r²SCAN predicts that cubic Fe$_3$As (Pm$\bar{3}$n) has a density of 8.13 g/cm³, an energy above competing phases of 35 meV/atom, a cohesive energy of 4.24 eV/atom and a states at Fermi level of 0.55 per eV per atom.
HSEsol gives tetragonal Be$_7$Cu$_{16}$PbGe$_8$Te$_{32}$ (P$\bar{4}$) a density of 5.99 g/cm³ and an energy above competing phases of 27 meV/atom.
r²SCAN gives FeRh6B3 (Cm) a density of 10.27 g/cm³, an energy above competing phases of 40 meV/atom, a cohesive energy of 5.88 eV/atom and a states at Fermi level of 0.68 per eV per atom.
r²SCAN predicts that K5Sc6Zr12O12N12 (C2/m) has a density of 5.14 g/cm³, a cohesive energy of 6.50 eV/atom and a states at Fermi level of 0.108 per eV per atom.
r²SCAN gives monoclinic Al$_4$CdO$_7$ (C2/c) a density of 3.78 g/cm³, an energy above competing phases of 20 meV/atom and a cohesive energy of 5.89 eV/atom.
In experiments on ZnF2 (P42/mnm), the cohesive energy is 3.63 eV per atom (heats of formation). In experiments on ZnF2 (rutile, P42/mnm), the density is 4.95 g/cm³ (296 K, X-ray density). r²SCAN predicts that cubic ZnF$_2$ (Fm$\bar{3}$m) has a density of 5.54 g/cm³, an energy above competing phases of 128 meV/atom and a cohesive energy of 3.54 eV/atom.
r²SCAN gives monoclinic Al$_2$Mg$_{25}$O$_{28}$ (C2/m) a density of 3.60 g/cm³, an energy above competing phases of 47 meV/atom and a cohesive energy of 5.32 eV/atom.
HSEsol predicts that TlAg15Mg8Ge8Se32 (P2) has a density of 5.24 g/cm³.